First-principles data

| Crystal | Symmetry | Case | Method | Result |
|---|---|---|---|---|
| WGe2 | I4/mmm | at 1.5 GPa | DFT (PBE) | density of states within about 0.2 eV of the Fermi level 0.307 states/eV per atom; mean Fermi velocity 4.667 10⁵ m/s |
| orthorhombic GaAlNAs | Pmm2, no. 25 | shear strain of +3.6% between the [001] and [100] directions | DFT-LDA | density of states within about 0.2 eV of the Fermi level 0.149 states/eV per atom; energy relative to the unstrained cell 4.871 meV/atom; shear stress 2.761 GPa |